## GaAlN2 [R3m], at 4.5 GPa
DFT-PBEsol results
remark: without LO-TO splitting
maximum zone-center phonon frequency (no LO-TO splitting): 728 cm-1